formula & space group & case & method & remark & DOS near EF (about ±0.4 eV) [states/eV per atom] \\
\hline
YIr2Si2 & I4/mmm & - & GGA-PBE & - & 0.319 \\
Ir2PtNiSi4 & Pm & Ga_Si defect (site 4 of 4), 25% Ga-doped & r²SCAN & - & 0.277 \\
AgCd2AlTe4 & Pmm2 & Bi_Te defect (next to 1 Ag, 1 Al and 2 Cd), site fraction 1/16 & PBE+D4 & doubtful & 0.128 \\
Cu5NiSn2 & Pmm2 & V_Sn[0] defect (site 1 of 2), cell size N_atoms = 32 & GGA-PBE & - & 0.401 \\
Pd2Pt2Al3Ge & P1 & - & GGA-PBE & - & 0.229 \\
SnGe4 & C2/m & - & LDA & - & 0.061 \\
HfTi2C3 & P-3m1 & W_Ti defect, 25% W-doped & BLYP & - & 0.225 \\
Ge2SiC & P3m1 & Al_Si defect (next to 4 C), site fraction 1/8 & LDA & - & 0.138 \\